Computed values

| Formula | Case | Method | Remark | Result |
|---|---|---|---|---|
| Ta(C2H5)F4 + Zn(C2H5)2 → Ta(C2H5)2F3 + Zn(C2H5)F (gas-phase ligand exchange) | - | r2SCAN-D4//ωB97X-D3(BJ) | not checked against measurements | ΔH of reaction at 298 K 61.4 kJ/mol |
| elementary step CH3CH(CH3)OH* ⟶ CH3CH(CH3)O* + H* on a Ru(0001) surface precovered with 2,3-dimethylbutadiene at 1.3 nm⁻² | 1.59 nm² cell, dmbd: 2,3-dimethylbutadiene | harmonic transition-state theory on r2SCAN+rVV10//rev-vdW-DF2 | the same calculation in rev-vdW-DF2 missed its lab check on clean surfaces' barriers; any barrier to entering the layer is left out; may be too fast, as any rise to the separated fragments isn't counted | log10 of the reactive uptake coefficient at 300 °C, excluding site blocking by the layer 0.0 |